First-principles data

[ωB97X-D3(BJ)] the gas-phase protolysis TiBr4 + H2O2 → Ti(OOH)Br3 + HBr: length of the newly formed Ti–O bond in the first product = 1.83 Å, Mayer bond order (MBO) of the newly formed Ti–O bond in the first product = 1.38, q_Ti (Hirshfeld, product 1) = 0.36 e, r(H–Br) for the bond formed in the second product = 1.42 Å, second-product Mayer bond order for the newly created H–Br bond = 0.99
[B3LYP-D4/C-PCM] first saddle point along the Ti–O bond-breaking path for TiF3-OTi(OH)3 (TiO2 cluster model) + F⁻ in water, 3 further explicit waters, etchant at 1 mol/L, a path on which the metal first binds the new group; at this point: Ti-F forms and H transfer: internuclear distance of the scissile Ti–O bond to the leaving group = 1.796 Å, imaginary frequency (absolute value) = 110 cm^-1, length of the partially formed Ti-F bond = 3.024 Å, angle between the forming bond and the leaving-group bond = 75 °
[B3LYP-D4/C-PCM] the first intermediate in the aqueous cleavage of the Ti-O bond of Ti(OH)3-OSi(OH)3 (a cluster model of a silicate of Ti) by HCl, 3 further explicit waters, etchant at 1 mol/L, its parts already together, a path on which the metal first binds the new group; at this point: with the bond whole and a new group other than water on the metal: internuclear distance of the scissile Ti–O bond to the leaving group = 1.864 Å, new Ti–Cl bond length = 2.356 Å, entering group–reaction centre–leaving group bond angle = 135 °
[B3LYP-D4/C-PCM] first intermediate in the aqueous cleavage of the Ti-O bond of Ti(OH)3-OSi(OH)3 (a cluster model of a silicate of Ti) by H3PO4, 3 further explicit waters, etchant at 1 mol/L, a path on which the metal first binds the new group; at this point: with the bond whole and a new group other than water on the metal: internuclear distance of the scissile Ti–O bond to the leaving group = 1.816 Å
[ωB97X-D3(BJ)] the gas-phase protolysis TiCl4 + CH3OH → Ti(CH3O)Cl3 + HCl: length of the newly formed Ti–O bond in the first product = 1.71 Å, Mayer bond order (MBO) of the newly formed Ti–O bond in the first product = 1.16, q_Ti (Hirshfeld, product 1) = 0.48 e, r(H–Cl) for the bond formed in the second product = 1.28 Å, second-product Mayer bond order for the newly created H–Cl bond = 0.99
[DFT-r2SCAN] Mo (Im-3m), Ti-O pair (Ti on Mo's site and interstitial O), 108-site supercell: distance between the titanium and oxygen atoms in the most energetically favorable arrangement found = 1.87 Å
[B3LYP-D4/C-PCM] the first intermediate in the aqueous cleavage of the Ti-O bond of Ti(OH)2F-OTi(OH)3 (a cluster model of TiO2) by HF, 3 further explicit waters, etchant at 1 mol/L, a path on which the metal first binds the new group; at this point: with the bond whole and a new group other than water on the metal: internuclear distance of the scissile Ti–O bond to the leaving group = 1.800 Å
[B3LYP-D4/C-PCM] third transition state in the aqueous cleavage of the Ti-O bond of Ti(OH)3-OSi(OH)3 (a cluster model of a silicate of Ti) by HCl, 3 further explicit waters, etchant at 1 mol/L, its parts already together, a path on which the metal first binds the new group; at this point: Ti-O breaks: internuclear distance of the scissile Ti–O bond to the leaving group = 2.844 Å, imaginary frequency (absolute value) = 78 cm^-1